Calculated properties

HSE06 gives AgPbP in R3m a ΔHf of 0.2 eV atom⁻¹. r2SCAN predicts that LiAu3Lu4 in P4/mmm has a ΔHf of -0.7 eV atom⁻¹.